First-principles data

Compound  Space group  System  Method  Atomic spin population (Voronoi partitioning) [electrons]
diamond cubic Si  Fd-3m  interstitial Mn, charge +2, spin 5/2, about Td symmetry, nucleus: Mn with 10 Si at 2.48 to 2.77 Å, part of the defect and with the most spin  r²SCAN on HSE06 geometries  3.866